Formula & Case & Functional & Remark & ²⁷Al isotropic hyperfine coupling constant [MHz] & ²⁷Al dipolar hyperfine coupling b (A_∥ = a_iso + 2b) [MHz] \\
\hline
sapphire (aluminium oxide) & Os replacing Al, charge 0, spin 1/2, about C3 symmetry, nucleus: Al with 6 O at 1.85 to 1.97 Å, 2.81 Å from the atom with the most spin, mean of 3 alike & PBEsol on HSE06 geometries & the isotropic part lacks core polarization & 7.42 & 0.72 \\